DFT results

We ran DFT (r2SCAN) on In2 Pd4 Y3 (C2/m) and found that its ΔEf is -0.83 eV/atom.
We ran DFT (r2SCAN) on Ba3 La1 O12 Ta3 (R3m) and found that its ΔEf is -3.34 eV/atom.
When Am1 I6 Na1 Rb2 (R-3m) is calculated with r²SCAN+rVV10, the ΔEf is -1.48 eV/atom.
We ran DFT (r2SCAN) on As2 Ca1 Cs3 O8 (C2/m) and found that its ΔEf is -1.92 eV/atom.
We ran DFT (r2SCAN) on Ca3 In3 Ru1 Sn2 (P-62m) and found that its ΔEf is -0.47 eV/atom.
When Fe1 La6 Sn2 (P-62m) is calculated with DFT (r2SCAN), the ΔEf is -0.47 eV/atom.
We ran DFT (r2SCAN) on Ge3 Nb3 V2 (P63/mcm) and found that its ΔEf is -0.50 eV/atom.
We ran r²SCAN+rVV10 on C6H4N6 (P21/c) and found that its ΔEf is 0.29 eV/atom.
We ran DFT (r2SCAN) on Nd1 Ru1 Si3 (I4mm) and found that its ΔEf is -0.71 eV/atom.
When Cd1 O7 P2 Tl2 (C2/c) is calculated with DFT (r2SCAN), the ΔEf is -1.96 eV/atom.
We ran r²SCAN+U on As1 C1 Fe1 Na2 O7 (P21/m) and found that its ΔEf is -1.79 eV/atom.
We ran DFT (r2SCAN) on Ag1 Ce1 Sn1 (P63mc) and found that its ΔEf is -0.65 eV/atom.
When Ir1 Li2 O6 Tl2 (C2/m) is calculated with DFT (r2SCAN), the ΔEf is -1.16 eV/atom.
We ran r²SCAN+rVV10 on C1 Ta4 Te8 (Pbam) and found that its ΔEf is -0.45 eV/atom.
When Ce2 O4 Rb1 (Cmcm) is calculated with r²SCAN+U, the ΔEf is -3.22 eV/atom.
When Cs3 I1 O5 (Cmcm) is calculated with DFT (r2SCAN), the ΔEf is -1.25 eV/atom.
When Cl1 F6 Na2 (P21/c) is calculated with DFT (r2SCAN), the ΔEf is -1.60 eV/atom.
When Ag2 In1 Sr4 (R-3m) is calculated with DFT (r2SCAN), the ΔEf is -0.28 eV/atom.
We ran DFT (r2SCAN) on In1 Ir2 Mg2 (Immm) and found that its ΔEf is -0.34 eV/atom.
When Fe1 Si1 Ta1 (P-62m) is calculated with DFT (r2SCAN), the ΔEf is -0.52 eV/atom.
When Cl8 Li3 Np1 (R-3m) is calculated with r²SCAN+rVV10, the ΔEf is -1.92 eV/atom.
We ran r²SCAN+U on FeSc2PuO8 (Cmmm) and found that its ΔEf is -2.85 eV/atom.
When La3NiSi3 (C2/m) is calculated with DFT (r2SCAN), the ΔEf is -0.76 eV/atom.
We ran r²SCAN+rVV10 on NaRaTaSe4 (P21/m) and found that its ΔEf is -1.40 eV/atom.